First-principles data

rev-vdW-DF2 run on molybdenum adatom on Si-terminated Mo₃Si(110) bearing 11.8 preadsorbed Si atoms per square nanometre, supercell area of 1.35 nm² (remark: the surface itself rearranges) finished: Bader charge on the adsorbate (net) = 0.23 e, adsorption-induced work function shift Δφ = 0.00 eV, highest harmonic wavenumber of the adsorbate = 209 1/cm
HSE06 ΔSCF on r2SCAN geometries run on amorphous InGaZnO_x (In/Ga/Zn molar ratio 4/1/1), defect-free, melt-quenched sample 6 (remark: such values missed their lab check; a learned potential made the glass) finished: change in mean BE(O 1s) − mean BE(In 3d) vs. crystalline In₂O₃ = 0.00 eV, shift in the mean binding-energy separation (O 1s minus Ga 2p) with respect to crystalline β-Ga₂O₃ = -0.46 eV, change in mean BE(O 1s) − mean BE(Zn 2p) vs. crystalline ZnO = -0.44 eV
G0W0@ωB97X-D3(BJ)//ωB97X-D3(BJ) run on gaseous HfHCl3, name: trichlorohydridohafnium (remark: not checked against measurements) finished: electron binding energy of occupied level 1, numbered downward from the highest with degenerate levels taken together = 11.7 eV, electron binding energy of occupied level 2, numbered downward from the highest with degenerate levels taken together = 12.2 eV, electron binding energy of occupied level 3, numbered downward from the highest with degenerate levels taken together = 12.6 eV, electron binding energy of occupied level 4, numbered downward from the highest with degenerate levels taken together = 13.0 eV, electron binding energy of occupied level 5, numbered downward from the highest with degenerate levels taken together = 13.6 eV, electron binding energy of occupied level 6, numbered downward from the highest with degenerate levels taken together = 14.3 eV
BEEF-vdW on rev-vdW-DF2 geometries run on bare tetragonal SrTiO3(001), TiO2-ended, ordered monolayer of the sulfonic acid C8H18O3S (R-SO3H → RSO3* + H*, R = octyl, H* on a surface anion), coverage 2.2 molecules nm⁻², 2 per surface cell (remark: not checked against measurements) finished: per-molecule reaction energy ΔE_r (from the uncoated surface and gaseous reactant, ΔE_r < 0 favorable) = -2.78 eV
RPBE//rev-vdW-DF2 run on reaction Ni(Me-amd)2* → Ni(Me-amd)* + Me-amd* on Ni(111), Me-amd: N,N'-dimethylacetamidinate (remark: the barrier may be too low, as DFT didn't follow the whole path) finished: transition-state energy relative to the gas-phase reactant = 0.61 eV
r2SCAN run on amorphous InGaZnO4 (cooled at 270 K/ps), O atom (bonded to 2 In and 2 Zn; 3.59 Å from the defect) at an O vacancy with one H 3.0 Å away (charge -1; as H on metal; the missing O was bonded to 1 In, 1 Ga and 1 Zn; the metals nearest to the vacant site are Zn at 1.6 Å, In at 2.0 Å, Ga at 2.5 Å, Zn at 3.1 Å and Zn at 3.5 Å) (remark: not checked against measurements; a learned potential made the glass; it may ionize in a larger cell; metals trap two of the electrons, and in HSE06 such forms are almost never as stable as charge +1; includes a lasting rearrangement of the glass; without the cell's charged background, about 0.2 eV higher per unit of positive charge; with the core hole its sign may differ) finished: initial-state O 1s binding energy relative to the average for oxygen in the defect-free film = -0.08 eV, initial-state ΔBE(O 1s) vs. the same atom without the defect = -0.01 eV
r2SCAN molecular dynamics run on bare Si(100), with buckled dimers (p(2×2)), one impact of a neutral 25 eV Xe atom, incident along the normal, on a line that passes 1.79 Å from Si at the top and 0.84 Å from Si 1.4 Å below the top, slab at 0 K, depths below the host's highest atom, negative above it (remark: one trajectory, not a mean) finished: E_kin,slab(t = 1.3 fs) = 0.00 eV, E_kin,slab(t = 11.6 fs) = 0.00 eV, E_kin,slab(t = 22.3 fs) = 0.01 eV, E_kin,slab(t = 33.2 fs) = 0.14 eV, E_kin,slab(t = 44.5 fs) = 0.73 eV, E_kin,slab(t = 56.5 fs) = 2.43 eV
TASK on r2SCAN+rVV10 geometries run on W-doped 2H-MoTe₂ (P63/mmc) with 4.17% of Mo sites substituted (5.4×10²⁰ cm⁻³), bulk layered structure, periodically repeated neutral impurities, r2SCAN+rVV10 lattice of the pure host, spin-orbit coupling not included (remark: the same calculation in HSE06 missed its lab check) finished: computed shift in bandgap energy from the undoped to the doped crystal (host-like band edges) = 0.004 eV
r2SCAN-D4//ωB97X-D3(BJ) run on Mo(CO)₅⁻/Mo(CO)₅(thf) DEA channel (gas phase, intact THF as the neutral fragment), thf: tetrahydrofuran (remark: not checked against measurements) finished: thermodynamic energy threshold E_thr at 0 K = -1.01 eV
r2SCAN run on interfacial N dangling bond backed by three Ga, with H added, in Si₃N₄ on the polar faces of GaN, 1.1 Å deep in GaN, interface 2, N-face (000-1) GaN/Si₃N₄ (remark: one site in one model; this method missed its lab check) finished: nitrogen-hydrogen bond length, charge state 0 = 1.022 Å, harmonic N-H stretch wavenumber, charge state 0 = 3417 1/cm, anharmonic N-H stretch wavenumber, charge state 0 = 3265 1/cm, harmonic ω(N-D) at charge state 0 = 2496 1/cm, anharmonic stretch wavenumber of the N-D bond, charge 0 = 2415 1/cm
r2SCAN run on MgO [Fm-3m], vanadium (V, which isn't a vacancy) on Mg's site, net spin 0 μB at charge +3 and 1 μB at charge +2 (remark: this method missed its lab check) finished: triple donor level (2+/3+) above E_v = 0.22 eV, triple donor level (2+/3+) below E_c = 5.47 eV
r2SCAN run on cubic SiC (3C, F-43m) with 6.25% of the carbon atoms replaced by lead (3.0×10²¹ cm⁻³), periodic dopants in charge state q = 0, undoped lattice parameters from r2SCAN, w/o SOC (remark: not checked against measurements; the doped cell is a semimetal; the valence band edge is ill-defined) finished: computed band center of the Pb p-derived in-gap state above the valence band edge = 0.83 eV, computed Pb p in-gap band minimum above the valence-band edge = 0.36 eV, computed top of the Pb p level in the gap, above the valence band edge = 1.29 eV, Pb p gap-state occupancy = 100 %, lead share of the lead p level in the band gap = 32 %